* VPt8, (110) film, about 12 Å thick, with Pd for the outermost Pt: HSE06 work function 4.80 eV
* Mg-Hf-Zn compound MgHfZn₂ in Fm3̄m, (110) facet, film 6.9 angstroms in thickness: r2SCAN work function 4.51 eV